DFT results

| formula | method | segregation energy per defect [eV] | boundary energy [J/m²] | excess volume [Å] | specific resistance [fΩ m²] |
|---|---|---|---|---|---|
| a (10-11) grain boundary in Ru with O in hole 1 | r2SCAN meta-GGA | -1.28 | -0.99 | 0.598 | 0.827 |